amorphous In-Ga oxide (In:Ga = 1:2), Ga atom (bonded to 4 O at 1.82 to 1.89 Å), defect-free, quenched sample 4
functional: LAK on r2SCAN geometries
remark: such values missed their lab check; a learned potential made the glass
quadrupole coupling C_Q of ⁷¹Ga: -13.1 MHz